Simulation summary

r2SCAN ΔSCF on r2SCAN+rVV10 geometries predicts that a surface Hf atom (bonded to 6 F, and to N of the adsorbate; 0.2 Å below the adsorbate-free surface's top heavy atom) beside intact adsorbed HfCp(NMe2)3 on HfO$_{2}$($\bar{1}$11) (monoclinic, fluorinated, F coverage 18.3 nm⁻²) (at a coverage of 0.76/nm²) (remark: its lab check passed, but had no case like this; the surface is metastable, as it has a lower form; its calibration, in a metal, may not carry over; a bond of the surface opens; less sure, as electrons probably drifted into a level that the hole pulls down; less sure for a transition metal in a compound) has a BE(Hf 4f7/2) relative to E$_{vac}$ of the surface prior to adsorption (single-line experimental calibration) of 25.18 eV.